r2SCAN0 gives GaAl$_{2}$InSc$_{4}$N$_{8}$ (P2/m) (remark: doubtful: it includes the strain energy of another functional's geometry) an energy relative to the composition-weighted average of Sc$_{4}$InAl$_{3}$N$_{8}$ and Sc$_{4}$InGa$_{3}$N$_{8}$ in their P2/m forms of 0.304 meV per atom.